DFT results

clean copper (100) surface, ordered monolayer of the thiol C4H10S (R-SH → RS* + ½ H2, R = butyl), coverage 3.94 molecules nm⁻², 1 per surface cell by BEEF-vdW on rev-vdW-DF2 geometries (remark: not checked against measurements; without the metal adatoms that real thiolates bind) → monolayer formation energy per molecule from the uncoated substrate and the vapor (negative values favorable) -1.29 eV